The model's 12 N atoms bonded to five Ta in the electrode in a stack of amorphous HfO2 between TaN(001) electrodes was studied in PBEsol on r2SCAN geometries (remark: atoms' shifts narrowly missed their lab check; one small model of the interface), where its average initial-state shift of the nitrogen 1s binding energy with respect to its mean value inside the electrode equals -0.45 eV, its minimum initial-state N 1s core-level shift relative to the mean line inside the electrode equals -0.66 eV and its maximum N 1s initial-state CLS with respect to the average line position in the electrode interior equals -0.28 eV.
The model's 45 N atoms bonded to six Ti in the electrode in a stack of amorphous HfO2 between TiN(111) electrodes with 5.2 more O per nm² was studied in PBEsol on r2SCAN geometries (remark: atoms' shifts narrowly missed their lab check; one small model of the interface; the stack has a lower, rebuilt form), where its average initial-state shift of the nitrogen 1s binding energy with respect to its mean value inside the electrode equals 0.29 eV, its minimum initial-state N 1s core-level shift relative to the mean line inside the electrode equals -0.03 eV and its maximum N 1s initial-state CLS with respect to the average line position in the electrode interior equals 0.55 eV.